Computed values

crystal & symmetry & system & theory & surface energy [J/m2] \\
\hline
NbRh₂Zn & I4/mmm & (1 0 0) slab, film thickness 6.1 Å & PET-MAD-S 1.6 (machine-learned potential) & 2.14 \\